C10H8N2 (P21/c), +2% uniaxial strain along [001] / HSE06+D3 / calculated band gap 4.22 eV
Ga2Al2NP3 (Cm, #8), +2% biaxial strain in the (100) plane / r²SCAN / volume 18.0 Å³ per atom